Computed values

Q: What does r²SCAN give for tetragonal vanadium(III) oxyfluoride in P41212?
A: The density ρ is 4.36 g cm⁻³, the energy above the lowest-energy combination of other phases is 30 meV/atom and the cohesive energy per atom is 5.74 eV atom⁻¹.
Experiment gives VOF (rutile, P42/mnm) a density of 4.41 g/cm³ (X-ray density, X-ray cell).

Task: estimate the r²SCAN result for ilmenite-type ZnGeO3 in R-3.
Answer: density ρ 6.26 g cm⁻³, energy above the lowest-energy combination of other phases 10 meV/atom and cohesive energy per atom 4.53 eV atom⁻¹

Task: estimate the GGA-PBE result for orthorhombic nickel(III) oxide in Pbcn.
Answer: density ρ 6.18 g cm⁻³, energy above the lowest-energy combination of other phases 46 meV/atom, cohesive energy per atom 4.51 eV atom⁻¹ and D(E_F) 0.55 per eV per atom
In the lab, Ni2O3 (phase not stated) shows a density of 4.83 g/cm³.

Task: estimate the r²SCAN result for Cu2ZnO4 in I41/a.
Answer: density ρ 5.98 g cm⁻³, energy above the lowest-energy combination of other phases 79 meV/atom and cohesive energy per atom 3.80 eV atom⁻¹

Q: What does r²SCAN give for hexagonal BeNaSb in P63/mmc?
A: The density ρ is 3.68 g cm⁻³, the energy above the lowest-energy combination of other phases is 3 meV/atom and the cohesive energy per atom is 2.78 eV atom⁻¹.
In experiments on it, the density is 3.71 g/cm³ (Ni2In type, directly measured density).

Task: estimate the r²SCAN result for tetragonal In5RhLu in P4/mmm.
Answer: density ρ 9.05 g cm⁻³, energy above the lowest-energy combination of other phases -16 meV/atom, cohesive energy per atom 3.58 eV atom⁻¹ and D(E_F) 0.31 per eV per atom

Task: estimate the r²SCAN+rVV10 result for Na2CrCl4 in P21/c.
Answer: density ρ 2.60 g cm⁻³, energy above the lowest-energy combination of other phases 7 meV/atom and cohesive energy per atom 3.45 eV atom⁻¹

Q: What does GGA-PBE give for orthorhombic SnPdTm in Pnma?
A: The density ρ is 10.02 g cm⁻³, the energy above the lowest-energy combination of other phases is 24 meV/atom and the D(E_F) is 0.43 per eV per atom.